DFT results

[hybrid DFT (HSE06)] AlInP2 (P-4m2), lanthanum substitutional on aluminum: nearest-neighbor La-P distance (charge state 0) = 2.77 Å, lanthanum displacement from the lattice site in the 0 charge state = 0.03 Å